Computed values

* WMoB₄ (tungsten molybdenum boride) (space group R3m), neutral point defect V_Mo, 24-site supercell: PW91 near-Fermi-level density of states (DOS, window half-width ≈ 0.4 eV) 0.270 states/eV per atom
* ReMoO6 (space group P4/mmm): PBEsol near-Fermi-level density of states (DOS, window half-width ≈ 0.4 eV) 0.158 states/eV per atom
* skutterudite LaOs₄As₁₂, neutral point defect V_Os, 34-site supercell: PBE near-Fermi-level density of states (DOS, window half-width ≈ 0.4 eV) 0.226 states/eV per atom
* intermetallic Ni₂AuSn (space group Fm3̄m), neutral point defect Ni_Sn, 32-site supercell: PW91 near-Fermi-level density of states (DOS, window half-width ≈ 0.4 eV) 0.680 states/eV per atom